Computed values

## a free-standing (-101) film of 8 cation layers cut from monoclinic (P21/c) Hf0.5Zr0.5O2, Hf and Zr in alternate planes, with 3 HF taken up on each face per 35 Å² cell
one-shot HSE06 on r²SCAN+rVV10 orbitals and geometries results
remark: not checked against measurements; sensitive to the arrangement of H; the k-mesh can miss a band edge
electron affinity (from the bulk band edge, mean of both faces): 3.34 eV

## free-standing HfO2 slab (parent phase: polar orthorhombic Pca21, orientation: (100), cation layers: 6), polar axis c, with 1 × (O replaced by NH) on each face per 25 Å² cell
HSE06 on r²SCAN+rVV10 geometries results
remark: not checked against measurements; sensitive to the arrangement of H; the k-mesh can miss a band edge
electron affinity (from the bulk band edge, mean of both faces): 1.52 eV

## free-standing ZrO2 slab (parent phase: polar orthorhombic Pca21, orientation: (101), cation layers: 7), polar axis c, bare
HSE06 on r²SCAN+rVV10 geometries results
remark: not checked against measurements; it may have no barrier to the lower form; only metastable; the k-mesh can miss a band edge
electron affinity (from the bulk band edge, polarization's positive face): 1.21 eV
electron affinity (from the bulk band edge, polarization's negative face): 2.77 eV